compound, symmetry, case, functional, remark, result, measured
scotlandite (lead(II) sulfite), -, "(010) slab, 10.8 Å thin film", r²SCAN, -, mean nearest-neighbour distance 1.717 Å; height difference between the highest and lowest nuclei in the film 10.30 Å; separation of the closest pair of atoms 1.489 Å, -
ordered Ta0.5Nb0.5Ru, P4/mmm, -, PBE, -, lowest ω_opt(Γ) (< 0 if imaginary) 104.7 cm⁻¹, -
Mo2Pt4NiSi5, Pm, -, LAK, doubtful: it includes the strain energy of another functional's geometry, heat of formation -0.42 eV atom⁻¹, -
CoPtNi, P3m1, "neutral Co-on-Pt antisite defect, calculated in a cell of 27 atoms", r²SCAN, -, D(E) averaged from about 0.4 eV below to about 0.4 eV above E_F 0.985 states/eV per atom; spin polarization P close to the Fermi level -67.44 %; total magnetization of the cell 28.12 μ_B; largest single-site spin moment (m_max) 2.010 μ_B, -
MgCdS2, P4/mmm, -, PBE, -, frequency of the highest optical mode at Γ in the computed cell 261.8 cm⁻¹; ΔE_mix vs. Fm-3m CdS and Fm-3m MgS 29.71 meV/atom, -
ordered In1.5Ga0.5O3, R3, "P replacing O (site 1 of 2), 8.33% P doping", PBE, -, total magnetization of the cell 1 μ_B; largest single-site spin moment (m_max) 0.441 μ_B, -
SnPbSeTe, P4/nmm, "(100) surface, 6.6 Å film", PBEsol, -, IP 4.25 eV, -
TaSeS, R3m, "sheet, 1 layer", LDA, doubtful, work function Φ 5.96 eV, -
MgTiN2, Pnma, "S replacing N (next to 2 Mg and 3 Ti), 1 out of 16", mBJ, "doubtful: the moment doesn't fit the electron count, so bands are partly filled on this k-mesh", total magnetization of the cell 0.778 μ_B; largest single-site spin moment (m_max) 0.213 μ_B, -
Ni2AlAs (100), Pmn21, 10.6 Å thin film, r²SCAN, -, total DOS at the Fermi energy 0.454 states/eV per atom, -
Zr2Ti2Te7Se, -, isolated sheet, HSEsol, doubtful: it includes the strain energy of another functional's geometry, mixing enthalpy ΔH_mix with respect to ZrTiSe4 and ZrTiTe4 in the same 2D structure -0.519 meV/atom, -
Ta2NbC3, P-3m1, -, LDA, doubtful: it includes the strain energy of another functional's geometry, heat of formation -0.66 eV atom⁻¹, -
Al4PAs2Sb, -, "(11-20) film, about 8 Å thick (on the ordered crystal's own axes), with Bi for the outermost Sb", r²SCAN+D4, -, "calculated direct gap E_g,dir 1.468 eV", -
ordered Ga0.5Al0.5N, Pmn21, "O replacing N (next to 1 Al and 3 Ga), 1 out of 16", PBEsol, -, substitution energy -0.41 eV, -
In3Ga2AlN6, P3m1, -, PBEsol, -, a 3.338 Å; lattice constant c 16.45 Å, -
Mg6SeSTe4, C2/m, -, PBE, doubtful: it includes the strain energy of another functional's geometry, ΔE_mix vs. Immm Mg3SeTe2 and Immm Mg3STe2 0.604 meV/atom, -
MgAlInTiN4, P3m1, "neutral vacant Mg site, calculated in a cell of 32 atoms", SCAN, "doubtful: the moment doesn't fit the electron count, so bands are partly filled on this k-mesh", total magnetization of the cell 1.763 μ_B; largest single-site spin moment (m_max) 0.357 μ_B, -
ordered Ge0.75Si0.25 (11-20), P3m1, 5.9 Å thick hydrogen-passivated film, PW91, -, calculated electronic band gap 1.99 eV, -
InGaSeTe, -, sheet, WC, doubtful, IP 5.07 eV, -
α-titanium (11-20), -, 7.3 Å thin film, MEAM (force field), -, γ_surf 2.35 J m⁻², Ti (P63/mmc): mean surface energy = 1.7 J/m²
AlIn4GaSe6, -, sheet, PBE, doubtful, E_vac − E_CBM 4.22 eV, -
BaCdPF (100), P4/nmm, 8.7 Å thin film, r²SCAN, -, calculated electronic band gap 1.45 eV, -
CoNi2Si6, Immm, -, PBEsol, -, a 3.786 Å; unit-cell edge length b 5.360 Å; lattice constant c 11.35 Å; density 4.974 g cm⁻³; mean nearest-neighbour distance 2.307 Å; separation of the closest pair of atoms 2.301 Å, -
LuScTa2O8, P2, "Nb substituting for Ta (site 1 of 2), 1 in 4", HSE06, doubtful, calculated largest eigenvalue gap in the neighborhood of the Fermi level 1.983 eV; calculated E_gap (HOMO-LUMO) 1.983 eV, -
titanium monoxide, P-62m, "Pb replacing Ti (6-fold site), 11.1% Pb doping", GFN1-xTB (tight binding), -, D(E) averaged from about 0.4 eV below to about 0.4 eV above E_F 1.355 states/eV per atom, -
LaYSc2O6 (010), Cm, 5.2 Å thin film, PBEsol, -, mean nearest-neighbour distance 2.030 Å; height difference between the highest and lowest nuclei in the film 4.132 Å; separation of the closest pair of atoms 1.850 Å, -
BaHfTe3 (100), Pnma, 8.0 Å thin film, PBE, -, IP 5.36 eV, -
ordered In0.5Ga0.5P (100), Pmn21, 6.0 Å thin film, PBEsol, -, γ_surf 0.80 J m⁻², -
HfSnSSe3, P3m1, "neutral vacant Se site (site 3 of 3), relative to the pure elements, supercell of 24 atoms", SCAN, doubtful: it includes the strain energy of another functional's geometry, defect formation enthalpy ΔH_f 3.88 eV, -
ordered InP0.8As0.2, R3m, -, LDA, -, Hill shear modulus 32.53 GPa; E_VRH 84.27 GPa; elastic modulus C11 119.2 GPa; elastic modulus C12 46.77 GPa, -
C, Fd-3m, -, PBE0@PBE, -, calculated electronic band gap 5.89 eV, "band gap = 5.4 eV (diamond, 0 K)"
YPt5, P6/mmm, -, r²SCAN, -, a 5.318 Å; lattice constant c 4.427 Å, -